Computed values

Crystal & Symmetry & System & Theory & Work function [eV] \\
\hline
BaLa$_{5}$Te$_{8}$(100) slab & I$\bar{4}$ & Te termination above La & r²SCAN+rVV10 & 3.11 \\
Ba4Bi3O10 & I4/mmm & (103) surface, ending in BiO over O and O & r²SCAN & 4.16 \\
half-Heusler ScPtSb(100) slab & F$\bar{4}$3m & Pt termination above ScSb & r²SCAN & 3.89 \\
Sc$_{6}$MgIn(001) slab & P4/mmm & 2 Sc termination above ScMg & r²SCAN & 3.31 \\
perovskite-type LuRh$_{3}$B(110) slab & - & a half-occupied layer of Rh termination above LuRhB & r²SCAN & 4.15 \\
HfGe(111) slab & Fm$\bar{3}$m & a half-occupied layer of Ge termination above Hf & r²SCAN & 5.02 \\
HoCu4In & F-43m & (110) surface, ending in HoCu2In over 2 Cu & r²SCAN & 3.84 \\
YCu2Ge2 & I4/mmm & (101) surface, ending in Cu over Ge & r²SCAN & 4.81 \\